Computed values

## SnGe2O6 in C2/c, no. 15, (001) surface, film thickness 5.3 Å
r²SCAN results
E_vac − E_VBM: 7.27 eV

## Hf5C2N3 in C2/m, no. 12, C-site S (S_C), 1 out of 6
r²SCAN results
density of electronic states g(E) within roughly 0.4 eV on either side of the Fermi level: 0.246 states/eV per atom

## In4Al4P4SbAs3 in R3m, no. 160
GGA-PBE results
bulk modulus B: 60 GPa

## indium gallium phosphide (InGaP2) in P3m1, no. 156, (11-20) surface, film thickness 10.0 Å
r2SCAN+D3(BJ) results
E_vac − E_VBM: 5.49 eV

## bismuth antimonide (BiSb) in R3m, no. 160, (11-20) surface, film thickness 11.2 Å
GGA-PBE results
electron affinity: 4.26 eV

## Mn-Cr-Ga compound MnCrGa2 in Fm-3m, no. 225
LDA results
V/N: 12.4 Å^3/atom

## HfSSe in P3m1, no. 156, 2D sheet, 5-layer stack
LDA results
computed electronic band gap: 0.41 eV

## GeSi5N8 in I-4, O substituting for N (next to 1 Ge and 2 Si), 1 in 16
GGA-PBEsol results
lattice parameter a: 6.513 Å
length of lattice vector c: 6.626 Å
mean distance between the dopant and its 3 nearest neighbours: 1.884 Å
volume change per atom: 1.605 %

## WSiC2 in P3m1, In substituting for W (site 1 of 2), 1 in 8
SevenNet-l3i5 (machine-learned potential) results
substitutional energy: 2.46 eV

## Ag-Pt-Au compound AgPt3Au2 in C2, no. 5, (100) surface, film thickness 7.0 Å
rev-vdW-DF2 results
vacuum work function: 5.84 eV

## beta-GaS in P6_3/mmc, no. 194, S-site Se (Se_S), 1 out of 16
r²SCAN results
remark: doubtful: it includes the strain energy of another functional's geometry
substitutional energy: 0.24 eV

## GeSiC in Imm2, no. 44, (010) surface, film thickness 3.4 Å
GGA-PBEsol results
surface energy σ: 0.96 J m⁻²

## niobium tungsten selenide (NbWSe4) in P-6m2, no. 187, neutral Se vacancy (V_Se) (next to 3 Nb), 24-atom supercell
r2SCAN+D3(BJ) results
average outward movement of the atoms coordinating the defect site: 0.179 Å
largest atomic shift in the host crystal: 0.350 Å

## W4S7Se in P3m1, no. 156, S-site Cl (Cl_S) (site 7 of 7), 1 out of 21
r2SCAN+D3(BJ) results
substitutional energy: 1.65 eV

## platinum nickel silicide (PtNiSi2) in Pmn2_1, no. 31, (100) surface, film thickness 7.0 Å
GGA-PBE results
surface energy σ: 1.57 J m⁻²

## zinc tin nitride (ZnSnN2) in R3m, no. 160, Zn-site Cu (Cu_Zn), 1 out of 7
GGA-PBEsol results
remark: doubtful: the moment doesn't fit the electron count, so bands are partly filled on this k-mesh
total magnetization of the cell: 0.699 μ_B
maximum atom-resolved spin moment: 0.255 μ_B

## Cr2F3Cl3 in R3, no. 146
rev-vdW-DF2 results
maximum atom-resolved spin moment: 2.838 μ_B

## RuCoNiAl in F-43m, neutral Al vacancy, 32-atom cell, from the pure elements
MACE-MPA-0 (machine-learned potential) results
formation enthalpy: 3.08 eV

## hafnium molybdenum arsenide (HfMoAs4) in Cm, no. 8, (010) surface, film thickness 6.7 Å
optB88-vdW results
vacuum work function: 4.67 eV

## β-Sn3N4, N-site C (C_N) (site 1 of 2), x_C = 12.5%
GGA-PBEsol results
lattice parameter a: 8.986 Å
length of lattice vector c: 3.395 Å
mean distance between the dopant and its 3 nearest neighbours: 2.106 Å
volume change per atom: 2.330 %

## cadmium chloride (CdCl2), Cl-site S (S_Cl) in a sheet, 1 out of 24
r²SCAN results
remark: doubtful
electron affinity: 6.66 eV

## ZrSiC2 in R3m, no. 160
rSCAN results
remark: doubtful: it includes the strain energy of another functional's geometry
formation energy per atom: -0.10 eV per atom

## europium cobalt silicide (EuCo2Si2) in I4/mmm, no. 139, (101) surface, film thickness 7.3 Å
GGA-PBE results
surface energy σ: 1.73 J m⁻²

## TiGeSi in Fdd2, no. 43, (010) surface, film thickness 6.4 Å
GGA-PBE results
vacuum work function: 3.74 eV